First-principles data

Formula, Space group, Case, Method, Remark, Result
cubic Nb3Al2C, "P4132, no. 213", -, MS1, -, formation enthalpy -0.5 eV/atom
(100) tetragonal Ta4AlGe surface, "I422, no. 97", 12.5 Å film, PBEsol, -, surface energy σ 2.8 J/m^2
monoclinic Y8CoAgAu, "Cm, no. 8", -, r2SCAN, -, formation enthalpy -0.3 eV/atom
TlCu3Se2, -, "(100) film, about 14 Å thick", HSE12s, -, valence band maximum below the vacuum level 4.4 eV
tetragonal CaPt4Ge2, "P42/mnm, no. 136", -, PBEsol, -, stiffness matrix element C33 254.5 GPa; stiffness matrix element C44 49.06 GPa; Voigt-Reuss-Hill Poisson ratio ν_VRH 0.372; longitudinal sound velocity vl (polycrystalline) 4.200 km/s; transverse sound velocity vt of the polycrystalline aggregate 1.896 km/s; elastic Debye temperature θD 247.6 K
monoclinic Y4P4Te3Se, "Cm, no. 8", -, MGGAC, -, electronic density of states near the Fermi level (within about 0.4 eV) 0.220 states/eV per atom
(010) triclinic VO2 surface, "P-1, no. 2", 10.0 Å film, HSE06, doubtful: it includes the strain energy of another functional's geometry, surface energy σ 0.5 J/m^2
(110) tetragonal Co2Pt3 surface, "I4/mmm, no. 139", 3.8 Å film, HSE12s, -, net magnetization 1.2 μB per atom
Au2Cu3Al2, C2/m, -, PBEsol, -, electronic density of states near the Fermi level (within about 0.2 eV) 0.272 states/eV per atom
Cr2GaC MAX phase, "P63/mmc, no. 194", -, MVS, -, electronic density of states near the Fermi level (within about 0.4 eV) 0.928 states/eV per atom
CaZnSn, -, "(001) film, about 8 Å thick (on the ordered crystal's own axes)", PBEsol, -, vacuum work function 2.8 eV
hexagonal HfV6Ge6, "P6/mmm, no. 191", -, r2SCAN, -, lattice parameter a 5.144 Å; lattice constant c 8.399 Å; mass density 7.937 g/cm³; ⟨dNN⟩ 2.605 Å; separation of the closest pair of atoms 2.561 Å
orthorhombic BaCa2MgSe4, "Cmcm, no. 63", "Te at the Se position (Te_{Se}) (next to 4 Ca), 1 in 16", HSE06, -, lattice parameter a 4.310 Å; b 14.48 Å; lattice constant c 14.67 Å; average distance from the dopant site to its 4 nearest neighbors 3.063 Å; lattice volume change on a per-atom basis 1.121 %
(100) tetragonal VW4Si3 surface, "I4/mcm, no. 140", 9.6 Å film, r²SCAN+SOC, -, surface energy σ 3.0 J/m^2
Ti2InN MAX phase, -, "Fe at the Ti position (Fe_{Ti}), 1 in 16", HSE06, -, ΔE_sub 2.3 eV
monoclinic Pd5Au2Sb, "C2/m, no. 12", "neutral vacant Sb site (Va_{Sb}), 32-atom cell, from the pure elements", TM, doubtful: it includes the strain energy of another functional's geometry, formation enthalpy 3.9 eV